Simulation summary

harmonic transition-state theory on optB88-vdW//rev-vdW-DF2 gives CHNH2* → NH2* + CH* on Ru(10-15) (remark: the same calculation in rev-vdW-DF2 missed its lab check on barriers) a log10 of the forward rate constant in s⁻¹ at 200 °C of 4.2, a log10 of the forward rate constant in s⁻¹ at 300 °C of 5.9, a log10 of the forward rate constant in s⁻¹ at 400 °C of 7.0 and a log10(k_rev/s⁻¹) at 300 °C, per site at unit coverages of -5.2.